Simulation summary

InAsS in No. 156
functional: HSE06
calculated E_g: 0.25 eV

CuZn2O3 in Imm2
functional: r2SCAN
ΔE_f: -1.23 eV atom⁻¹

Bi2P3N7 in No. 113
functional: r2SCAN
ΔE_f: -0.24 eV atom⁻¹

Nb3GaSi5 in No. 63
functional: r2SCAN
B_0: 163 GPa

Li4MgGa2SnO8 in No. 12, (100) facet
functional: r2SCAN
surface formation energy: 0.88 J m-2

ZnPtSe2 in No. 131, (001) facet
functional: r2SCAN+rVV10
IP: 5.06 eV

Ta2Te2O11 in No. 14
functional: HSE06
calculated E_g (direct): 2.85 eV

Fe2Si in No. 164
functional: r2SCAN
maximum atomic magnetic moment μ_max: 2.75 μB
saturation magnetic polarisation J_s: 1.37 T

ordered SrSn0.5Si0.5N2 in No. 82
functional: r2SCAN
shear modulus of elasticity: 54 GPa
Young's modulus: 139 GPa

Sc16Al5N12 in Pmma
functional: r2SCAN
volume: 13.5 Å^3/atom

BaPbSe2 in No. 15
functional: r2SCAN
calculated E_g (direct): 2.06 eV

Ni24Ru3OsZn4 in No. 38
functional: r2SCAN
mass density: 9.99 g/cc
ΔE vs. competing phases: 62 meV atom⁻¹
E_coh per atom: 4.52 eV atom⁻¹
DOS at the Fermi level: 1.02 per eV per atom

BeSiSb2 in No. 122
functional: r2SCAN
total magnetic moment per atom: 0.00 μB/atom

Th3Rh3Sb4 in I-43d
functional: r2SCAN
shear modulus of elasticity: 32 GPa
Young's modulus: 87 GPa

MgZn5O6 in No. 185
functional: HSE06
calculated E_g: 2.86 eV

Zn4GaAl5S12 in P3m1
functional: HSE06
mass density: 3.28 g/cc
ΔE vs. competing phases: 153 meV atom⁻¹

Zr3TlP2S2 in No. 166
functional: r2SCAN
volume: 21.3 Å^3/atom

Sm6Os5Be7 in No. 193, (21-30) facet
functional: r2SCAN
electron work function: 2.91 eV

SnGeSe2 in R3m
functional: optB86b-vdW
mass density: 5.78 g/cc
ΔE vs. competing phases: 18 meV atom⁻¹

Ba4Nb9O16 in I4/mmm, (001) surface
functional: r2SCAN
electron work function: 1.13 eV

SrTiF6 in No. 225
functional: r2SCAN
total magnetic moment per atom: 0.00 μB/atom

Cu16ZnGa6ZrB8S32 in No. 81
functional: r2SCANh
volume: 16.4 Å^3/atom

Li2GdSiN3 in No. 12
functional: r2SCAN+rVV10
calculated E_g: 2.55 eV

Mg3Be2Mo2N6 in No. 164, start: r²SCAN
functional: GW (G0W0@r2SCAN)
calculated E_g: 1.43 eV

Ni2GeAs in No. 187, slab: large
functional: RPBE
energy of hydrogen adsorption with the revised Perdew–Burke–Ernzerhof (RPBE) functional: 0.01 eV

Cr2Mn7Si2B9 in No. 63
functional: r2SCAN
volume: 8.8 Å^3/atom

Ti16N15 in P4/mmm, (001) surface
functional: r2SCAN
surface formation energy: 1.55 J m-2

LaNiZn in No. 62, (112) facet, no spin
functional: r2SCAN
surface formation energy: 1.06 J m-2

Ba3Ge4 in No. 115
functional: r2SCAN+rVV10
weighted surface energy γ̄ (Wulff shape): 0.46 J m-2
Wulff area fraction of the main facet family: 52 %
Wulff shape flatness: 1.62
elongation of the equilibrium morphology: 1
sphericity Ψ of the equilibrium particle shape: 0.86
formation energy ΔE_f for a 5 nm crystallite: -0.503 eV atom⁻¹

K8Ba8IrNb7S32 in Pm
functional: r2SCAN
total magnetic moment per atom: 0.00 μB/atom

LuI2 in P-3m1
functional: r2SCAN+D4
calculated E_g: 0.00 eV

Ca15NiO16 in No. 71
functional: r2SCAN0
remark: the magnetic order is undecided
total magnetic moment per atom: 0.00 μB/atom